First-principles data

## SnSi2CGe2 (space group P3m1), neutral Sn vacancy, 24-atom cell
r2SCAN meta-GGA results
remark: doubtful
net spin moment of the cell: 0.251 μB
largest spin moment on one atom: 0.066 μB

## MgO (space group Fm-3m), neutral Mg vacancy defect, 32 atoms/cell
DFT (PBEsol) results
remark: doubtful: the moment doesn't fit the electron count, so bands are partly filled on this k-mesh
net spin moment of the cell: 1.858 μB
largest spin moment on one atom: 0.156 μB

## Hf3ZrO8 (space group I-42m), neutral Hf vacancy defect (site 2 of 2), 24 atoms/cell
DFT (PBE) results
remark: doubtful
net spin moment of the cell: 4.001 μB

## Li2TaNbO6 (space group R3), Zn on the Li site (site 1 of 2), 1 in every 8 substituted
r2SCAN meta-GGA results
remark: doubtful
net spin moment of the cell: 0.000 μB
largest spin moment on one atom: 0.000 μB

## MnSe (space group R-3m), Ni substituting for Mn, 1 in 14
DFT (PBE) results
net spin moment of the cell: 3 μB
largest spin moment on one atom: 4.143 μB

## MgCdZn4O6 (space group P3m1), Mn on the Zn site (site 2 of 4), Mn doping level: 25%
r2SCAN meta-GGA results
net spin moment of the cell: 4.975 μB
largest spin moment on one atom: 4.435 μB

## SiGe5N8 (space group Pm), neutral N vacancy defect (site 4 of 8), 28 atoms/cell
PBE+D3(BJ) results
remark: doubtful: the moment doesn't fit the electron count, so bands are partly filled on this k-mesh
net spin moment of the cell: 0.628 μB
largest spin moment on one atom: 0.154 μB

## CuCrS2 (space group R3m), Pd on the Cu site, 1 in every 7 substituted
LAK results
net spin moment of the cell: 20 μB
largest spin moment on one atom: 3.090 μB

## Si3GeO8 (space group Cmmm), Bi on the Si site (site 2 of 2), 1 in every 6 substituted
PBE+D3 results
remark: doubtful: the moment doesn't fit the electron count, so bands are partly filled on this k-mesh
net spin moment of the cell: 0.749 μB
largest spin moment on one atom: 0.134 μB

## Na2PdC2 (space group P-3m1), Ag on the Pd site, 1 in every 6 substituted
r2SCAN meta-GGA results
remark: doubtful
net spin moment of the cell: 0.304 μB
largest spin moment on one atom: 0.009 μB

## In3AlP2As2 (space group R3m), neutral In antisite on the As site (next to 1 Al and 3 In), 32 atoms/cell
DFT (PBE) results
remark: doubtful
net spin moment of the cell: 0.185 μB
largest spin moment on one atom: 0.027 μB

## MgHgSe2 (space group R3m), As on the Se site (next to 1 Hg and 3 Mg), As doping level: 25%
BLYP results
remark: doubtful
net spin moment of the cell: 0.076 μB
largest spin moment on one atom: 0.056 μB